First-principles data

We ran r²SCAN on Co2WVGe2 in Pmn2_1, #31 and found that its average distance between W and its 11 nearest neighbours is 2.719 Å.

We ran r²SCAN on Ir2WV in Imma, #74 and found that its average distance between W and its 11 nearest neighbours is 2.701 Å.